With r2SCAN+rVV10, we obtain for an unsupported 8-cation-layer ZrO2 (100) slab cleaved from the tetragonal P42/nmc phase (NH3 adsorbed on both surfaces at 1 per 37 Å² each, indexed to lattice parameters 3.6, 3.6 and 5.2 Å) (remark: not checked against measurements; it may have no barrier to the lower form; sensitive to the arrangement of H; only metastable) a spacing between cation layers 1 and 2 (counted from the face with the higher vacuum level) of 1.640 Å, a spacing between cation layers 2 and 3 (counted from the face with the higher vacuum level) of 1.879 Å, a spacing between cation layers 3 and 4 (counted from the face with the higher vacuum level) of 1.762 Å, a spacing between cation layers 4 and 5 (counted from the face with the higher vacuum level) of 1.853 Å, a spacing between cation layers 5 and 6 (counted from the face with the higher vacuum level) of 1.698 Å and a spacing between cation layers 6 and 7 (counted from the face with the higher vacuum level) of 2.024 Å.
Calculations on a freestanding HfO2 membrane with (-111) faces and 2 cation layers, derived from the monoclinic P21/c polymorph (bare slab, in-plane cell relaxed, areas from the unrelaxed cell) with r2SCAN+rVV10 (remark: not checked against measurements) yield a spacing between cation layers 1 and 2 (counted from the surface, mean of both faces) of 3.222 Å.